| compound | symmetry | case | method | remark | result |
|---|---|---|---|---|---|
| Y2Si2O7 | P21/m | -2% biaxial strain in the (001) plane | DFT-r2SCAN | - | distance from O to its farthest first-shell neighbor 1.682 Å; strain perpendicular to the (001) plane 1.452 % |
| WTiIr2O8 | Cmm2 | -1% biaxial strain in the (100) plane | DFT-r2SCAN | - | distance from O to its farthest first-shell neighbor 2.049 Å; strain perpendicular to the (100) plane 0.474 % |
| Ba3MnSb2O6 | P-3m1, no. 164 | - | DFT-r2SCAN | doubtful | distance from O to its farthest first-shell neighbor 2.157 Å |
| RuO4 | C2/c | at 1.5 GPa | r²SCAN+D3(BJ) | - | distance from O to its farthest first-shell neighbor 1.688 Å; ΔV/V -6.919 % |
| C2H18CdN2O12S2 | P-1, no. 2 | (001) plane strained biaxially by +0.8% | HSE06+D3 | - | distance from O to its farthest first-shell neighbor 1.480 Å |
| MnSO4 | Cmcm | - | DFT-r2SCAN | - | distance from O to its farthest first-shell neighbor 1.497 Å |
| KO | Cmce, no. 64 | - | DFT-HSE06 | - | distance from O to its farthest first-shell neighbor 1.492 Å |
| monoclinic ZrO2 | - | uniaxially strained by -3% along [001] | DFT-r2SCAN | - | distance from O to its farthest first-shell neighbor 2.232 Å; mean ε_trans 0.521 % |
| Ca2Nb2O7 | C2/m, no. 12 | (001) plane strained biaxially by -2% | DFT-r2SCAN | - | distance from O to its farthest first-shell neighbor 1.924 Å; strain perpendicular to the (001) plane 2.519 % |
| ScBiO4 | Cmmm, no. 65 | - | DFT-HSE06 | - | distance from O to its farthest first-shell neighbor 2.141 Å |
| SrSnO3 | Imma, no. 74 | (100) plane strained biaxially by -2% | DFT-HSE06 | - | distance from O to its farthest first-shell neighbor 2.047 Å; strain perpendicular to the (100) plane 1.407 % |
| C3H6N10O3 | P1 | at 6 GPa | r²SCAN+D3(BJ) | doubtful | distance from O to its farthest first-shell neighbor 1.265 Å |